Computed values

CaBe2P2 (P-3m1, #164) by DFT-r2SCAN → dE_g/dT near 300 K (fixed lattice, r2SCAN phonons) -0.166 meV/K
CuZn2AlSe4 (I-42m, #121) by DFT-r2SCAN → dE_g/dT near 300 K (fixed lattice, r2SCAN phonons) -0.241 meV/K